compound, symmetry, theory, remark, result
FeAl5Cd, Ama2, optPBE-vdW, -, calculated band gap 0.00 eV
Cs2PdS2, Immm, SevenNet-l3i5+D3(BJ) (machine-learned potential), -, bulk modulus 35 GPa
BaCuMnSe3, P21/m, vdW-DF, doubtful: it includes the strain energy of another functional's geometry, formation energy -0.92 eV per atom
Li6AsBi, P-6m2, PET-OMat-S+D3(BJ) (machine-learned potential), without LO-TO splitting, highest zone-center phonon frequency 483 cm⁻¹